DFT results

formula, space group, theory, remark, enthalpy of formation [eV atom⁻¹], experiment
CrTiCN, Pmmm, PBE, -, -0.73, -
Pb₂HfTiO₆, P4mm, SevenNet-l3i5 (machine-learned potential), -, -2.43, -
cobalt aluminide (CoAl), P2/m, PBE, -, -0.42, CoAl (Pm-3m): formation enthalpy = -110 kJ/mol
RhCu, P-6m2, SevenNet-l3i5 (machine-learned potential), -, 0.06, -
TaTiSiGe, Pmm2, PBE, -, -0.33, -
HfTiS₄, Pc, TPSS, doubtful: it includes the strain energy of another functional's geometry, -1.30, -
strontium aluminum niobate (Sr₂AlNbO₆), P4/mmm, r2SCAN, -, -3.29, -
Fe₇PtPd₆, P4/mmm, PBEsol, -, -0.07, -
Mg₂ZnO₃, C2/m, PBE, -, -2.26, -
Ti2Nb3C2N3, Amm2, PBE, -, -0.81, -
hexagonal boron nitride, -, PBE, doubtful: it includes the strain energy of another functional's geometry, -1.27, "formation enthalpy = -254.4 kJ/mol (hexagonal, 298 K)"
ZnGeTi₂O₆, R3, PBEsol, doubtful: it includes the strain energy of another functional's geometry, -2.34, -
Ge₃STe₂, I4/mmm, PBEsol, -, -0.09, -
Pb2TiSnO6, Fm-3m, PBE, doubtful: it includes the strain energy of another functional's geometry, -1.85, -
TaSiGe₂, P3m1, PBE, -, 0.56, -
In6S7, P21/m, PET-OMAD-S (machine-learned potential), -, -0.55, -